{"compound": "B-doped a-Ti0.50Si0.50/Si contact (sample 14, dopant on Si site 4 in plane 3, with 4 Si neighbors)", "method": "r2SCAN (VASP, relaxed, force limit: 0.01, k points: 4)", "segregation energy from the bulk [eV]": -0.509, "shift of the electron barrier [eV]": 0.299, "volume added by the dopant [Å³]": -10.1}
{"compound": "P_Si point defect with 3 Ti, 1 Ge and 2 Si neighbours in amorphous Ti0.50(Si,Ge)0.50 at its contact with the Si0.5Ge0.5 substrate (site 3 of sample 17)", "method": "HSE06 + SOC", "segregation energy from the bulk [eV]": -1.07, "shift of the electron barrier [eV]": 0.00441}
{"compound": "As impurity occupying Si site 4 in layer 1 of an amorphous Ti0.50Si0.50 contact to Si (3 Ti and 3 Si neighbors, wide sample 1)", "method": "r2SCAN (VASP, relaxed, force limit: 0.01)", "segregation energy from the bulk [eV]": -0.529, "shift of the electron barrier [eV]": -0.037, "volume added by the dopant [Å³]": 4.15}
{"compound": "Si-site Al at the junction of amorphous Ti0.62Si0.38 with Si (sample no. 1, layer 2, site no. 3, local environment: 1 Ti, 4 Si)", "method": "HSE06 + SOC", "segregation energy from the bulk [eV]": -1.28, "shift of the electron barrier [eV]": 0.334}
{"compound": "Si-site P at the junction of amorphous Ti0.50Si0.50 with Si (sample no. 7, layer 2, site no. 1, local environment: 1 Ti, 4 Si)", "method": "HSE06 + SOC", "segregation energy from the bulk [eV]": -0.522, "shift of the electron barrier [eV]": -0.223}